DFT results

Li4N6Si2Sr3 [No. 12], neutral Li-site vacancy, cell size N_atoms = 45
functional: r2SCAN
average outward movement of the atoms coordinating the defect site: -0.004 Å
maximum atomic displacement in the host lattice: 0.682 Å

double perovskite AlNbO6Sr2, Ru atom occupying a Nb lattice site, 1 in every 4 substituted
functional: r2SCAN
substitution energy: 6.88 eV

La3NiPt2Zn3 [No. 189], neutral interstitial Pt, 27-atom host supercell, chemical potentials taken from the elemental phases
functional: r2SCAN+rVV10+SOC
remark: doubtful: it includes the strain energy of another functional's geometry
energy of formation: -0.55 eV

(110) BRu surface [No. 109], film 9.0 angstroms in thickness
functional: PBEsol
surface energy γ: 3.05 J m-2